compound  space group  case  theory  remark  formation energy [eV]
ScZrCu$_{10}$  Pmmm  point defect V$_{Cu}^{0}$ (site 4 of 5), supercell size: 24 atoms, reference: pure elements  r2SCAN meta-GGA  -  1.25
Zr$_{2}$TiNb$_{3}$N$_{6}$  P3m1  point defect Ti$_{Nb}^{0}$ (site 2 of 3), supercell size: 48 atoms, reference: pure elements  r2SCAN meta-GGA  -  -0.82
Sc$_{2}$Pt$_{3}$CuSi$_{4}$  P$\bar{4}$m2  point defect Pt$_{Sc}^{0}$, supercell size: 40 atoms, reference: pure elements  r2SCAN meta-GGA  -  2.64
Cu$_{3}$SiTe$_{4}$  I$\bar{4}$2m  point defect V$_{Si}^{0}$, supercell size: 32 atoms, reference: pure elements  r2SCAN+SOC  doubtful: it includes the strain energy of another functional's geometry  1.75
AsSe$_{2}$  -  point defect V$_{Se}^{0}$ (next to 1 As) in a sheet, 30-atom host supercell, Se-rich regime  mBEEF  doubtful: it includes the strain energy of another functional's geometry  0.60
Y$_{3}$Zn$_{2}$Al$_{3}$  Cmcm  point defect Al$_{Zn}^{0}$, supercell size: 48 atoms, reference: pure elements  r2SCAN+SOC  doubtful: it includes the strain energy of another functional's geometry  -0.05
CaYPt2  P4/mmm  neutral Y-on-Pt antisite, 32-atom cell, from the pure elements  PET-OMAD-S (machine-learned potential)  -  2.57
YSc$_{3}$Zn$_{8}$  P3m1  point defect Y$_{Zn}^{0}$ (site 4 of 4), supercell size: 36 atoms, reference: pure elements  r2SCAN+SOC  doubtful: it includes the strain energy of another functional's geometry  1.66
Sn$_{5}$HgSe$_{6}$  C2/m  point defect V$_{Se}^{0}$ (site 1 of 2), supercell size: 36 atoms, reference: pure elements  DFT (PBEsol)  -  0.61
La$_{4}$Sn$_{3}$  I$\bar{4}$3d  point defect V$_{Sn}^{0}$, 28-atom host supercell, Sn-rich regime  r2SCAN meta-GGA  -  3.20
Pd$_{2}$SnSe$_{3}$  P$\bar{3}$  point defect V$_{Se}^{0}$, supercell size: 36 atoms, reference: pure elements  DFT-LDA  doubtful: it includes the strain energy of another functional's geometry  1.80
La2MoO6  P21/c  neutral La vacancy, 36-atom cell, from the pure elements  DFT (PBEsol)  -  12.19
ScInN$_{2}$  Pmmm  point defect Li$_{i}^{0}$, supercell size: 24 atoms, reference: pure elements  r2SCAN+D3(BJ)  -  2.50
SrGa$_{2}$S$_{2}$Se$_{2}$  Cccm  point defect S$_{Se}^{0}$, supercell size: 42 atoms, reference: pure elements  rev-vdW-DF2  doubtful: it includes the strain energy of another functional's geometry  -0.39
Mg3RhPd2Ga3  P-62m  neutral Rh-on-Mg antisite, 27-atom cell, from the pure elements  MS0  doubtful: it includes the strain energy of another functional's geometry  0.39
Sn5Si7  Pmm2  neutral Si vacancy (site 4 of 7), 24-atom cell, Sn-rich  r2SCAN meta-GGA  -  2.66